## bare Si(100), with buckled dimers (p(2×2)), band of the symmetric N-C stretch of CH3 bonded to N (mixed with the rock of CH3 bonded to N; Si-N stretch of N bonded to two C and Si; one mode per cell) at the reacting site after the step SiMe3(NMe2) → SiMe3* + NMe2*, 1.2 nm² cell
r2SCAN+rVV10 results
remark: the product may have lower forms
average length of the stretching bonds: 1.451 Å
interatomic force constant along the bond axis, from the Cartesian Hessian: 20.6 eV/Å²
assigned motion's contribution to the vibrational band: 40 %

## low-cristobalite SiO2(101) (NH2 coverage: 4.9 nm⁻²), band of the symmetric N-H stretch of weakly hydrogen-bonded NH2 bonded to Si (the higher in wavenumber of 2 such; 3 modes per cell) at the reacting site before the step N-H* + HfCl4 → N-HfCl3* + HCl, slab model with a cell area of 1.6 nm²
r2SCAN+rVV10 results
remark: one of several forms of this termination
average length of the stretching bonds: 1.015 Å
interatomic force constant along the bond axis, from the Cartesian Hessian: 40.7 eV/Å²
H···N hydrogen bond distance: 2.47 Å